Simulation summary

As measured, TaN (phase not stated) has a formation enthalpy of -58.2 kcal/mol (298 K). We ran TPSS on TaN (tantalum nitride) (P-62m) and found that its enthalpy of formation is -1.19 eV per atom.

We ran r²SCAN on C2 Hf3 Pb1 (P63/mmc) and found that its enthalpy of formation is -0.94 eV per atom.

We ran HSE on CaZn5Se2Te4 (P3m1) and found that its enthalpy of formation is -0.78 eV per atom.

When Hf6 Mo1 Si1 (Pm-3) is calculated with LDA, the enthalpy of formation is -0.10 eV per atom.

We ran PET-OMat-S (machine-learned potential) on Ag2B2SSe3 (P1) (P1 order with 42% unlike pairs) and found that its enthalpy of formation is -0.10 eV per atom.

When Li2 Mg1 S4 Si1 (P1) is calculated with GGA-PBEsol, the enthalpy of formation is -1.08 eV per atom.

When SrCaLa2Ag2Se6 (Pm) is calculated with r²SCAN, the enthalpy of formation is -1.77 eV per atom.

We ran PET-OMat-S (machine-learned potential) on Ga1 Pd2 Pt1 (P4/mmm) and found that its enthalpy of formation is -0.46 eV per atom.

We ran HSE on Ni2RuTaO6 (R3) (remark: doubtful: it includes the strain energy of another functional's geometry) and found that its enthalpy of formation is -1.81 eV per atom.

We ran PET-OMat-S (machine-learned potential) on Hf3 Mg1 N1 (Pm-3m) and found that its enthalpy of formation is -0.69 eV per atom.

When Ag3 Al10 Cu2 Pt1 (Amm2) is calculated with r²SCAN, the enthalpy of formation is -0.11 eV per atom.

When C2 Ga1 In1 Nb4 (P-6m2) is calculated with GGA-PBEsol, the enthalpy of formation is -0.58 eV per atom.

We ran MS2 on Br4 Cs1 F2 Tl1 V1 (I-4m2) (remark: doubtful: it includes the strain energy of another functional's geometry) and found that its enthalpy of formation is -1.73 eV per atom.

When Ca1 Ga1 Pb1 Pt2 (P4/nmm) is calculated with MACE-MPA-0 (machine-learned potential), the enthalpy of formation is -0.60 eV per atom.

When AuSnSb (P4222) is calculated with PET-MAD-S 1.6 (machine-learned potential), the enthalpy of formation is 0.05 eV per atom.

We ran r²SCAN on WCo2Al3 (P4/mmm) and found that its enthalpy of formation is -0.34 eV per atom.

We ran HSE on Cl6 K1 Rb1 Zr1 (I-4) and found that its enthalpy of formation is -2.12 eV per atom.

When Al1 Fe3 Ta2 (P4/mmm) is calculated with LDA (remark: doubtful: it includes the strain energy of another functional's geometry), the enthalpy of formation is -0.38 eV per atom.

We ran MACE-MPA-0 (machine-learned potential) on Hf1 Ta3 Zn8 (P3m1) and found that its enthalpy of formation is -0.11 eV per atom.

When Cd1 Pb1 Sn2 Te4 (P2/m) is calculated with HSE, the enthalpy of formation is -0.33 eV per atom.

When Ag5 Au4 (I4/mmm) is calculated with SevenNet-0 (machine-learned potential), the enthalpy of formation is -0.05 eV per atom.

We ran GGA-PBEsol on Cu3 Mo1 Ti4 (P4/mmm) and found that its enthalpy of formation is -0.08 eV per atom.

When In3 S6 Sc1 (R32) (ordered, space group R32, 38% unlike pairs) is calculated with revTPSS (remark: doubtful: it includes the strain energy of another functional's geometry), the enthalpy of formation is -0.91 eV per atom.

When Al5Sb3Te3 (Pmm2) is calculated with PBEsol+D3 (remark: doubtful: it includes the strain energy of another functional's geometry), the enthalpy of formation is -0.21 eV per atom.